DFT results

Formula  Space group  Theory  Isochoric specific heat at 298 K [J/(g K)]
YSb₃O₉  P2₁/m, no. 11  DFT (r2SCAN)  0.397
SmRbSe₂  R3̄m, no. 166  r²SCAN+rVV10  0.247